Calculated properties

Compound	Symmetry	Theory	Computed smallest direct gap [eV]
LaGaSe2	Pmn21	HSE06 hybrid DFT	2.227